At the harmonic transition-state theory on RPBE//rev-vdW-DF2 level, H loss from adsorbed AlH(CH3)2 to give Al(CH3)2* and H* on the Al/Ni termination of NiAl(110) after preadsorption of 7.5 Cl atoms nm⁻² (0.94 nm² of surface per periodic cell) (remark: the saddle has no imaginary mode on a rigid slab; the saddle is mainly another motion than the bond's breaking) shows a common logarithm of the reaction probability per surface collision from the gas phase at 300 °C, layer blocking not included of -3.5.